Simulation summary

Crystal	Space group	System	Functional	Remark	PAW-sphere p spin population of the atom [electrons]
MgO	Fm-3m	P on O's site, charge +2, spin 1/2, about C2 symmetry, nucleus: O with 6 Mg at 2.09 to 2.20 Å, 2.81 Å from the atom with the most spin, mean of 2 alike	DFT-HSE06	this charge is never the stable one	0.042
beta-Ga2O3	C2/m	Si on Ga's site next to a vacancy of Ga, charge -1, spin 1/2, on the Ga site with 4 O at a mean 1.84 Å and the Ga site with 4 O at a mean 1.84 Å, about Cs symmetry, nucleus: O with 3 Ga at 2.01 to 2.07 Å, with the most spin	DFT-HSE06	this charge is never the stable one	0.693
β-N4Si3	-	complex of a B-for-Si substitution and a C-for-Si substitution, charge +1, spin 1, about Cs symmetry, nucleus: N with 1 B at 1.61 Å and 1 Si at 1.81 Å, with the most spin	DFT-HSE06	-	1.055
α-quartz SiO2	P3221	C on Si's site next to N on O's site, charge 0, spin 1/2, about C1 symmetry, nucleus: O with 1 C at 1.39 Å and 1 Si at 1.64 Å, 2.29 Å from the atom with the most spin	DFT-HSE06	-	0.029